Computed values

formula, space group, case, method, wave-like tunneling fraction of κ_L at room temperature from the HSE06 Boltzmann transport equation with one element's atomic mass altered [%], "four-phonon scattering fraction for heat-carrying phonons at room temperature (BTE, HSE06, one element's mass changed) [%]", "κ_L-weighted median phonon MFP at room temperature (HSE06 BTE, one element's atomic mass modified) [nm]", "lattice thermal conductivity along the a axis at room temperature from the Boltzmann transport equation using HSE06, with the mass of one element altered [W/m-K]", BTE-calculated LTC along the b axis at room temperature using the HSE06 hybrid functional with one element assigned a different mass [W/m-K], c-axis lattice thermal conductivity κ_l at room temperature from Boltzmann transport with the HSE06 hybrid functional and a modified mass for one element [W/m-K]
SiB2O5, C2, "temperature: 300, mass of: B, mass: 27.0", "Boltzmann equation in the hybrid HSE06, with B's mass set to 27", 0.75, 5.5, 150.4, 33.87, 27.42, 46.08